Task: estimate the r²SCAN result for elpasolite-type K2NaGaF6 (Fm-3m).
Answer: energy of formation -3.1 eV per atom

Task: estimate the r²SCAN result for CaLaIn (P3m1, trigonal).
Answer: wavelength (dip in reflectance) 400 nm and reflectance (dip in reflectance) 43 %

Q: What does r2SCAN+U give for Ba2CuF6 (Cmce, orthorhombic)?
A: The field gradient Vzz (Ba) is 4.62 ×10²¹ V/m², the field gradient's asymmetry (Ba) is 0.50, the quadrupole coupling size (Ba) is 26.4 MHz, the highest NQR line (Ba) is 13.7 MHz, the field gradient Vzz (Cu) is -20.0 ×10²¹ V/m² and the field gradient's asymmetry (Cu) is 0.29.

Task: estimate the r²SCAN result for Sc4PtC2 (Cmcm).
Answer: elastic constant (C11) 224 GPa, elastic constant (C12) 89.2 GPa, elastic constant (C13) 77.8 GPa, elastic constant (C22) 192 GPa, elastic constant (C23) 102 GPa and elastic constant (C33) 186 GPa